Simulation summary

| Crystal | Case | Theory | Remark | Core-level N 1s binding-energy shift (relative to N bonded to 2 C and Ge in gaseous Ge(NMe2)4, after adding the adsorbate-free surface's work function) [eV] |
|---|---|---|---|---|
| bare Cu(111) | N atom (bonded to 2 C and Ge; N-C 1.47 to 1.48 Å, N-Ge 1.89 Å) of intact adsorbed Ge(NMe2)4, coverage 1.14 per nm² | RPBE ΔSCF on r²SCAN+rVV10 geometries | not checked against measurements; the hole is probably overscreened in this small cell | 0.35 |